Computed values

Compound & System & Theory & Remark & Initial-state chemical shift of the Zn 1s binding energy from its mean in the defect-free film [eV] & Initial-state chemical shift of the Zn 1s XPS binding energy from the same atom's defect-free value [eV] \\
\hline
In-Ga-Zn oxide (amorphous, 5:1:3 metal atomic ratio) & Zn atom (bonded to 4 O; to 5 O without the defect; 2.05 Å from the defect) at an O vacancy (charge +2; the missing O was bonded to 2 In and 1 Zn; nearest metals Zn at 2.0 Å, In at 2.4 Å, In at 2.5 Å, In at 3.4 Å and In at 3.5 Å) & DFT-r2SCAN & not checked against measurements; a learned potential made the glass; without the cell's charged background, about 0.2 eV higher per unit of positive charge; with the core hole its sign may differ & 0.16 & 0.43 \\
amorphous InGaZnO4 (cooled at 3 K/ps) & Zn atom (bonded to 5 O; 2.61 Å from the defect) at interstitial H (charge -1; as a hydroxyl; nearest metals Zn at 2.5 Å, Zn at 2.6 Å, Ga at 2.7 Å, Zn at 2.8 Å and Ga at 3.2 Å) & DFT-r2SCAN & not checked against measurements; a learned potential made the glass; metals trap two of the electrons, and in HSE06 such forms are almost never as stable as charge +1; includes a lasting rearrangement of the glass; without the cell's charged background, about 0.2 eV higher per unit of positive charge; with the core hole its sign may differ & -0.21 & -0.30 \\
In-Ga-Zn oxide (amorphous, 1:1:4 metal atomic ratio) & Zn atom (bonded to 5 O; to 4 O without the defect; 2.65 Å from the defect) at interstitial H (charge -1; as a hydroxyl; nearest metals In at 2.5 Å, Zn at 2.7 Å, Zn at 2.7 Å, Zn at 2.7 Å and Zn at 2.7 Å) & DFT-r2SCAN & not checked against measurements; a learned potential made the glass; metals trap two of the electrons, and in HSE06 such forms are almost never as stable as charge +1; includes a lasting rearrangement of the glass; without the cell's charged background, about 0.2 eV higher per unit of positive charge; with the core hole its sign may differ & -0.28 & -0.27 \\
In-Ga-Zn oxide (amorphous, 2:1:2 metal atomic ratio) & Zn atom (bonded to 4 O; 2.49 Å from the defect) at interstitial H (charge +1; as a hydroxyl; nearest metals Zn at 2.5 Å, Zn at 2.5 Å, Zn at 2.5 Å, In at 2.6 Å and In at 2.7 Å) & DFT-r2SCAN & not checked against measurements; a learned potential made the glass; the structure isn't a minimum in HSE06; without the cell's charged background, about 0.2 eV higher per unit of positive charge; with the core hole its sign may differ & 0.51 & 0.00 \\